Calculated properties

Sn₂PdCa in Cmcm, #63 (crystal structure from r2SCAN, cell edges a, c, b in order of increasing length) was studied in r²SCAN+SOC + Boltzmann transport with a constant relaxation time (remark: the same calculation in r2SCAN missed its lab check on Hall coefficients for a constant mean free path; a component's sign depends on the scattering that is assumed), where its ordinary low-field Hall coefficient RH for B ∥ a at 295 K (negative for electrons) equals 2.25 ×10⁻¹⁰ m³/C, its weak-field ordinary Hall coefficient at 295 K with the magnetic field along the b axis equals 3.98 ×10⁻¹⁰ m³/C, its RH (ordinary, B → 0, B ∥ c, T = 295 K, negative if electron-like) equals 4.67 ×10⁻¹⁰ m³/C and its ordinary Hall coefficient R0 in the weak-field limit at 295 K, averaged over directions (negative for electron-like carriers) equals 3.63 ×10⁻¹⁰ m³/C.